A Cl atom (bonded to Hf; one of 4 alike) of intact adsorbed HfCl4 on Si(100)-(2×1), with one F on each dimer atom (coverage 0.85 per nm²) was studied in r2SCAN on r2SCAN+rVV10 geometries (remark: at best metastable, as a reacted form is lower), where its Bader atomic charge q(Cl) in the electronic ground state equals -0.56 e, its atoms-in-molecules (AIM) charge on Cl with the core vacancy present and its charge counted equals 0.13 e, its gain in QTAIM electron population of the adsorbate due to the core hole (exaggerates the charge transfer) equals 0.09 and its initial-state ΔBE(Cl 2p3/2) range across like atoms (max − min) equals 0.35 eV.
Within HSE06 on r2SCAN geometries, an O atom (bonded to 1 In, 1 Ga and 1 Zn; to 2 In, 1 Ga and 1 Zn without the defect; 3.84 Å from the defect) at interstitial H (charge +1; as a hydroxyl; nearest metals Ga at 2.4 Å, In at 2.7 Å, Ga at 2.8 Å, Zn at 2.9 Å and Ga at 2.9 Å) in amorphous InGaZnO4 of low density (5.53 g/cm³) (remark: such values missed their lab check; a learned potential made the glass) is found to have a ¹⁷O quadrupole coupling C_Q (eQV_zz/h) of 4.06 MHz.